Calculated properties

Task: estimate the DFT-r2SCAN result for a neutral nickel vacancy defect (v_Ni) in L12-ordered CoNi3.
Answer: change of the net moment by a vacancy -0.56 μB

Task: estimate the DFT-r2SCAN result for a neutral O vacancy in RbLaW2O8 [C2/m].
Answer: change of the net moment by a vacancy 0.00 μB

Q: What does r2SCAN+U give for a neutral chromium vacancy defect (v_Cr) in Cr2O3 [R-3c]?
A: The change of the net moment by a vacancy is 0.00 μB.

Q: What does DFT-r2SCAN give for a neutral holmium vacancy defect (v_Ho) in HoPtSn [P-62m] (remark: 4f moments left out)?
A: The change of the net moment by a vacancy is 0.00 μB.